Formula & Symmetry & Case & Functional & Remark & Result & measured \\
\hline
LaCu$_2$Ge$_2$ & I4/mmm, no. 139 & - & r2SCAN & - & a 4.222 Å; cell parameter along the c axis 10.14 Å & a = 4.265, c = 10.17 Å (CeAl2Ga2 type) \\
hexagonal PtPb & - & (11$\bar{2}$0) surface, 6.5 Å slab & PBEsol & - & surface energy per unit area 0.92 J/m2 & - \\
ordered Sn$_{0.5}$Ge$_{2.5}$N$_4$ & R$\bar{3}$m, no. 166 & $\mathrm{C_{N}}$ defect (next to 4 Ge), site fraction 1/16 & PBE & doubtful & net spin magnetisation per cell 0.375 μ_B; maximum spin magnetic moment on a single atom 0.070 μ_B & - \\
ScInAl$_2$S$_6$ & R3, no. 146 & $\mathrm{Hg_{Al}}$ defect (site 2 of 2), x_Hg = 12.5% & r2SCAN & - & net spin magnetisation per cell 0.996 μ_B; maximum spin magnetic moment on a single atom 0.095 μ_B & - \\
CsSrCl$_3$ & Cmcm, no. 63 & - & PBE+D3 & - & electron band mass 0.43 m₀ & - \\
Ge$_2$MoCrTe$_6$ & R3, no. 146 & two-dimensional structure, 1L nanosheet & PBE & - & maximum spin magnetic moment on a single atom 3.167 μ_B & - \\
ThCoSn & P$\bar{6}$2m, no. 189 & $\mathrm{Ga_{Sn}}$ defect, site fraction 1/9 & MACE-MPA-0 (machine-learned potential) & - & substitution energy E$_{sub}$ 0.00 eV & - \\
Janus PtSSe & P3m1, no. 156 & two-dimensional structure, 3 monolayers & PBE & doubtful & E$_{vac}$ − E$_F$ 5.62 eV & - \\
BiP & R3m, no. 160 & (11$\bar{2}$0) surface, 6.1 Å slab & PBEsol & doubtful & calculated direct band gap 0.348 eV & - \\
BaLaAuSi$_3$ & Amm2, no. 38 & $\mathrm{As_{Si}}$ defect (site 1 of 6), site fraction 1/12 & PBE & doubtful: it includes the strain energy of another functional's geometry & substitution energy E$_{sub}$ -0.67 eV & - \\
rutile VO2 & P42/mnm & (001) surface, 5.7 Å film & PBE & - & mean density of states in a window of roughly ±0.2 eV centred on E$_F$ 0.501 states/eV per atom; electron spin polarization in an energy window around E$_F$ 99.23 %; maximum spin magnetic moment on a single atom 0.835 μ_B & - \\
AgPd$_2$AuSn$_2$ & P$\bar{3}$m1, no. 164 & (10$\bar{1}$0) surface, 4.0 Å slab & LDA & - & E$_{vac}$ − E$_F$ 4.55 eV & - \\